Computed values

crystal; method; remark; result
the gas-phase ligand exchange HfF4 + BCl3 → HfClF3 + BCl2F; r²SCAN-D4//ωB97X-D3(BJ); not checked against measurements; enthalpy of the singlet transition state for step 1 of 2 relative to the separated reactants at 298 K -13.4 kJ/mol
gas-phase ligand-exchange reaction Zr(N(CH3)2)4 + BH3 → ZrH(N(CH3)2)3 + BH2N(CH3)2; PBE0-D3(BJ)//ωB97X-D3(BJ); "not checked against measurements; a lower saddle may exist"; enthalpy of the singlet transition state for step 2 of 2 relative to the separated reactants at 298 K -91.2 kJ/mol